DFT results

* C-type yttrium(III) oxide, Ge$_{Y}$–Al$_{Y}$ pair, charge state -1, C1 symmetry: RPBE at r2SCAN's lattice mean separation of the defect's aluminum atom from 3 neighbouring oxygen atoms 1.840 Å